GGA-PBEsol run on 2H-MoS₂ [No. 194], complex of S-site C and a S-site vacancy, 2H stacking, experimental cell dimensions, defect charge -2, trigonal C3v configuration finished: average distance between the defect C atom and 3 neighboring Mo atoms = 1.971 Å